Computed values

DFT-PBEsol predicts that the (010) surface of Ga2AlSb3 in Imm2 (19.5 Å film) has a mean nearest-neighbour distance of 2.642 Å, a height difference between the highest and lowest nuclei in the film of 17.89 Å and a shortest nearest-neighbor distance of 2.620 Å.
DFT-PBEsol predicts that the (11-20) surface of AuInTe2 in P3m1 (9.1 Å film) has a γ$_{surf}$ of 0.15 J/m².
DFT-HSE06 gives Sc$_4$Au$_4$SnGe$_3$ in P$\bar{4}$3m a calculated band gap of 0.47 eV.
DFT-PBE gives the (11-20) surface of TaNbCN in R3m (9.4 Å film) a work function of 3.95 eV.